Calculated properties

Compound	Case	Functional	Remark	Result
the reaction HCl* → Cl* + H* on Rh(111) precovered with 6.0 I per nm²	1.01 nm² cell	RPBE//rev-vdW-DF2	not checked against measurements	reaction energy with each species adsorbed separately -0.32 eV
bare Ru(0001)	reaction [C2F3O2]* + Ru(tmm)(CO)3 → [C2F3O2]Ru(tmm)(CO)2* + CO (Ru(tmm)(CO)3 = tricarbonyl(trimethylenemethane)ruthenium) at a full inhibitor layer of CF3COOH (bound by CF3COOH → C2O2F3* + ½ H2; 6.3 per nm²), 1.57 nm² cell	rev-vdW-DF2//r2SCAN+rVV10	not checked against measurements	reaction energy to the adsorbed products, relative to the separated reactants 2.47 eV; energy of the separated products relative to the separated reactants 2.59 eV
CH2NHC* dissociation to CHNHC* + H* at the (111) surface of iridium	-	rev-vdW-DF2	not checked against measurements	reaction energy with each species adsorbed separately 0.14 eV
H2O* + I* -> HI* + OH* on Mo (110)	-	r2SCAN+rVV10//rev-vdW-DF2	not checked against measurements	reaction energy with each species adsorbed separately 1.08 eV
SiOCH model surface of methylated a-SiO2 (2.8 Si-CH3/nm², 1.4 OH/nm²)	reaction O-H* + SiH3(NiPr2) → O-SiH3* + HNiPr2 (SiH3(NiPr2) = (diisopropylamino)silane), surface cell area 1.45 nm²	rev-vdW-DF2//r2SCAN+rVV10	not checked against measurements; one patch of a glass that a learned potential made; the slab may have a lower form	reaction energy to the adsorbed products, relative to the separated reactants -1.14 eV; energy of the separated products relative to the separated reactants -0.78 eV; E_des of the gaseous product 0.36 eV
CH3CH2CH2CH3* dissociation to CH3CH2CH2CH2* + H* at the (110) surface of tungsten	-	optB88-vdW//rev-vdW-DF2	not checked against measurements	reaction energy with each species adsorbed separately -0.59 eV
Si(001)-(2×1) with SB steps lacking rebonded edge atoms and H passivation away from the reaction site	reaction SiH2CH3* + H* → SiH2* + CH4(g) (elimination from an adsorbed fragment; the group's CH3 leaves with the other site's H) at two neighbouring atoms of a step's edge (Si-SiH2CH3 and Si-H), 4.73 nm² supercell	rev-vdW-DF2//r2SCAN+rVV10	not checked against measurements	reaction energy to separated products at the most favourable site found 0.85 eV
hydroxylated α-Al2O3(0001) with 15.3 bridging OH/nm²	reaction O-H* + Si2Cl6 → O-Si(SiCl3)Cl2* + HCl (first ligand exchange; SiCl3 = trichlorosilyl), 1.37 nm² supercell	rev-vdW-DF2//r2SCAN+rVV10	not checked against measurements; other bonds change too	overall reaction energy, from separated reactants to separated products -0.47 eV; ΔE_rxn from the separated reactants to the adsorbed products, prior to desorption -1.12 eV; desorption energy of the gas-phase product 0.65 eV
amorphous InGaZnO4 with an areal OH density of 6.9 groups/nm²	reaction O-H* + O-Zr(NEtMe)3* → (O)2Zr(NEtMe)2* + HNEtMe (later ligand exchange; following O-H* + Zr(NEtMe)4 → O-Zr(NEtMe)3* + HNEtMe; the grafted Zr is bonded to one O and one OH of the surface), 1.16 nm² supercell	rev-vdW-DF2//r2SCAN+rVV10	not checked against measurements; one patch of a glass that a learned potential made	reaction energy to separated products at the most favourable site found 0.33 eV
reaction C2H4* → 2 CH2* on Mo/Si-terminated tetragonal MoSi2(110)	-	optB88-vdW//rev-vdW-DF2	not checked against measurements	reaction energy with each species adsorbed separately 0.06 eV
cleavage of chlorine from surface-bound SiClF, with SiF and Cl both staying adsorbed, on NiSi2(111) terminated by silicon	-	optB88-vdW//rev-vdW-DF2	not checked against measurements	reaction energy with each species adsorbed separately -0.08 eV
HfO2(-111) (monoclinic, fluorinated surface, 18.3 F/nm²)	ligand transfer F* + SiHCl(CH3)2 → Cl* + SiHF(CH3)2, which hands Cl to a top Hf atom (originally bonded to 5 F and 3 O), 1.31 nm² supercell	HSE06-D3(BJ)//r2SCAN+rVV10	not checked against measurements; the ligand ends on another atom; the starting site has a lower form; the surface is metastable, as it has a lower form	net reaction energy including product desorption, relative to the separated reactants -0.04 eV